DFT results

Within DD-PBE0 on HSE06 geometries, O on As's site next to a vacancy of Ga in zinc-blende GaAs (F-43m) (charge -1, spin 1/2, about Cs symmetry, nucleus: As with 4 Ga at 2.45 to 2.47 Å, 4.16 Å from the atom with the most spin, mean of 2 alike, the higher in isotropic coupling's size of 2 such) (remark: rough, as it's sensitive to the k-mesh) is found to have a ⁷⁵As nuclear quadrupole coupling constant of -6.31 MHz.
As on Si's site next to a vacancy of C in 4H-SiC (P63mc) (4H polytype, charge +2, spin 1/2, on the hexagonal site of C and the hexagonal site of Si, about C3v symmetry, nucleus: As with 3 C at 1.95 Å, part of the defect and with the most spin) was studied in HSE06, where its ⁷⁵As nuclear quadrupole coupling constant equals -74.8 MHz, its asymmetry parameter η equals 0.00, its site spin magnetisation (Voronoi-cell integration) equals 0.225 electrons, its s contribution to the site's PAW-sphere spin magnetisation equals 0.053 electrons, its net p-electron spin within the atom's projector augmented-wave sphere equals 0.122 electrons and its d-projected spin magnetization within the atom's PAW sphere equals -0.001 electrons.
An As-vacancy complex (V_Si–As_Si) in diamond cubic Si (Fd-3m) (charge 0, spin 1/2, about Cs symmetry, nucleus: As with 3 Si at 2.40 to 2.41 Å, part of the defect, 3.75 Å from the atom with the most spin) was studied in HSE06, where its ⁷⁵As nuclear quadrupole coupling constant equals -91.7 MHz, its asymmetry parameter η equals 0.06, its site spin magnetisation (Voronoi-cell integration) equals 0.013 electrons, its s contribution to the site's PAW-sphere spin magnetisation equals 0.002 electrons, its net p-electron spin within the atom's projector augmented-wave sphere equals 0.002 electrons and its d-projected spin magnetization within the atom's PAW sphere equals 0.001 electrons.
As on Si's site next to B on Si's site in alpha-quartz SiO2 (P3221) (charge -1, spin 1/2, about C1 symmetry, nucleus: As with 4 O at 1.75 to 1.89 Å, part of the defect and with the most spin) was studied in PBEsol on HSE06 geometries (remark: this charge is never the stable one), where its ⁷⁵As nuclear quadrupole coupling constant equals 71.1 MHz and its site spin magnetisation (Voronoi-cell integration) equals 0.343 electrons.